Simulation summary

[HSE06 hybrid DFT] Ga1 In1 O4 Zn1 [P2/m], N(O)–Sn(In) complex, with its cations ordered, in its lowest form at each charge (remark: the pair may not be bound; the supercell may bias an open shell's anisotropy; not checked against measurements): transition level above the valence band top at a hydrostatic volume change of -1.5% (+1/0) = 0.921 eV, transition level above the valence band top at a hydrostatic volume change of +1.5% (+1/0) = 1.026 eV, transition level above the valence band top at -2% biaxial strain in the (001) plane (+1/0) = 1.060 eV, transition level above the valence band top at +2% biaxial strain in the (001) plane (+1/0) = 0.862 eV, transition level above the valence band top at -1% strain under uniaxial stress along [100] (+1/0) = 0.975 eV, transition level above the valence band top at +1% strain under uniaxial stress along [100] (+1/0) = 0.974 eV